AlAg₆Mg₅ (C2/m, no. 12), neutral V_Mg defect (site 1 of 3), 24-atom cell, from the pure elements / HSE (remark: doubtful: it includes the strain energy of another functional's geometry) / defect formation enthalpy ΔHf: 1.3 eV
Cs2As3 (Fmmm), neutral Cs interstitial, 30-atom cell / r²SCAN / maximum host-atom displacement: 1.153 Å
Sn₂InZr (110) (P4/mmm, no. 123), 10.9 Å film / LDA (VWN) (remark: doubtful: it includes the strain energy of another functional's geometry) / surface energy γ: 0.8 J/m²
Ti2IrGe2 (P4/mnc) / optB88-vdW / average DOS within approximately ±0.4 eV of the Fermi level: 0.700 states/eV per atom
VTa2NbC4 (R3m), neutral Nb vacancy, 32-atom cell, from the pure elements / r²SCAN+SOC (remark: doubtful: it includes the strain energy of another functional's geometry) / defect formation enthalpy ΔHf: 4.4 eV
Ba6Ga2O (P21/c), La substituting for Ba (site 1 of 3), 1 in 24 / HSE / average DOS within approximately ±0.4 eV of the Fermi level: 0.749 states/eV per atom
Al₂ZrSi (100) (I4/mmm, no. 139), 9.6 Å film / MS-PBEl / average DOS within approximately ±0.2 eV of the Fermi level: 0.372 states/eV per atom
rock-salt SnSe (Fm-3m) / GGA-PBEsol / length of lattice vector a: 5.944 Å [experimental value: a = 6.02 Å (cF8)]